crystal & symmetry & system & theory & remark & result \\
\hline
Pb4CdS5 & I4 & (110)-oriented surface, 6.5 Å thin film & HISS & - & calculated smallest direct gap 2.917 eV \\
BaMg3 & Fm-3m & (110)-oriented surface, 16.5 Å thin film & r2SCAN meta-GGA & - & surface energy 0.53 J/m² \\
Zr4Ta2C5 & C2/m & - & DFT (PBEsol) & without LO-TO splitting & highest zone-center phonon frequency 677 cm⁻¹ \\
RbKCd2As2 & P4mm & - & AM05 & - & calculated gap between filled and empty levels 0.163 eV \\
IrCu3 & P63/mmc & - & HSE06 hybrid DFT & - & density of states within about 0.4 eV of the Fermi level 0.546 states/eV per atom \\
I & Cmcm & Te substituting for I (site 2 of 2), 1 in 32 & PBEsol+D3(BJ) & - & net spin moment of the cell 0.997 μB; largest spin moment on one atom 0.245 μB \\
TiSe & - & thin film exposing the (11-20) face, around 8 angstroms thick, outermost selenium swapped out for tellurium & MS1 & - & work function 3.97 eV \\
Pt8AgAu & P2/m & - & WC & - & volume 15.5 Å³ per atom \\
Ta3Si5C8 & Pm & substitutional Al on the Si site (Al_Si) (site 4 of 5), 1 out of 10 & DFT (PBEsol) & - & substitution energy -0.45 eV \\
scheelite-type SrMoO4 & - & substitutional Ag on the Sr site (Ag_Sr), 1 out of 4 & mBJ & - & calculated widest gap near the Fermi level 2.881 eV; calculated gap between filled and empty levels 0.944 eV \\
CsLuTe2 & R-3m & - & EV93 & - & mean electron effective mass 0.46 electron masses \\
Na2B2Se7 & P-1 & neutral Se monovacancy (V_Se) (site 2 of 4), pure-element reservoirs, 44-atom supercell & HSE06 hybrid DFT & - & formation energy 0.77 eV \\
Li2TlAsS4 & I-42m & - & DFT-LDA & - & elastic constant C44 9.04 GPa; Poisson's ratio (Hill average) 0.331; longitudinal speed of sound in a polycrystal 3.626 km/s; transverse speed of sound in a polycrystal 1.824 km/s; elastic Debye temperature 221.5 K \\
IrB & Cmcm & substitutional Co on the Ir site (Co_Ir), 1 out of 16 & DFT (PBEsol) & - & density of states within about 0.4 eV of the Fermi level 0.148 states/eV per atom \\
CsMo3S3 & P63/m & substitutional Ti on the Mo site (Ti_Mo), 1 out of 12 & DFT (PBEsol) & - & lattice constant a 9.238 Å; lattice constant c 4.417 Å; mean distance from the doped site to its 10 nearest neighbours 2.649 Å; change in volume per atom 0.192 % \\
ScIn2AlN4 & R3m & (11-20)-oriented surface, 6.3 Å thin film & r2SCAN meta-GGA & - & electron affinity 4.59 eV \\